Calculated properties

According to vdW-DF-C09, a Ti dopant on a Sc site in scandium oxyfluoride [Fddd] (1 in every 8 substituted) (remark: doubtful: it includes the strain energy of another functional's geometry) has a substitution energy E_sub of 2.47 eV.

At the r2SCAN meta-GGA level, a Ga dopant on a Si site in cadmium silicon phosphide chalcopyrite (1 in every 8 substituted) shows a substitution energy E_sub of 0.72 eV.

At the DFT (PBEsol) level, an Al dopant on a Co site in C15 TiCo2 (1 in every 16 substituted) shows a substitution energy E_sub of -0.44 eV.

At the r2SCAN meta-GGA level, a Ca dopant on a La site in lanthanum stannate pyrochlore (1 in every 8 substituted) shows a substitution energy E_sub of 3.85 eV.

At the PET-OMAD-S (machine-learned potential) level, a Sb dopant on a Se site in Pb2Cd2S3Se [R-3m] (1 in every 4 substituted) shows a substitution energy E_sub of 1.79 eV.

According to DFT (PBEsol), a Cd dopant on a Tl site in KTlO2 [R-3m] (1 in every 13 substituted) has a substitution energy E_sub of 0.72 eV.

At the DFT (PBEsol) level, a Zn dopant on a Ga site (site 1 of 2) in Ga3AlSb4 [P-4m2] (1 in every 12 substituted) shows a substitution energy E_sub of 0.40 eV.

At the r2SCAN meta-GGA level, a substitutional Au dopant in rhombohedral antimony (1 in every 32 substituted) shows a substitution energy E_sub of 0.63 eV.

At the BEEF-vdW level, a Pt dopant on a Co site in MgLaCoAl2 [P4/mmm] (1 in every 8 substituted) (remark: doubtful: it includes the strain energy of another functional's geometry) shows a substitution energy E_sub of -0.85 eV.

According to MS1, a Zn dopant on an In site (next to 2 S and 2 Se) in AgIn5S4Se4 [P-42m] (1 in every 10 substituted) (remark: doubtful: it includes the strain energy of another functional's geometry) has a substitution energy E_sub of 0.48 eV.

At the SevenNet-l3i5 (machine-learned potential) level, a F dopant on a C site in silver tetracyanoborate [P-43m] (1 in every 12 substituted) shows a substitution energy E_sub of 1.91 eV.

According to HSE06 hybrid DFT, a Ni dopant on an Ir site (4-fold site) in BaIr2Sn2 [Cmme] (1 in every 12 substituted) has a substitution energy E_sub of 0.45 eV.

At the SevenNet-0 (machine-learned potential) level, a substitutional Sb dopant in platinum (1 in every 27 substituted) shows a substitution energy E_sub of -0.83 eV.

According to HSE06+D3(BJ), a Cl dopant on a S site in In6Se5S [P3m1] (1 in every 4 substituted) (remark: doubtful: it includes the strain energy of another functional's geometry) has a substitution energy E_sub of 0.94 eV.

According to DFT (PBEsol), N substituting for C (site 3 of 4) in ZrTi5C6 [P4/mmm] (1 in 24) has a substitution energy E_sub of -2.68 eV.

At the rev-vdW-DF2 level, an Al dopant on a Mo site in gamma-molybdenum monocarbide [P-6m2] (1 in every 18 substituted) (remark: doubtful: it includes the strain energy of another functional's geometry) shows a substitution energy E_sub of 2.81 eV.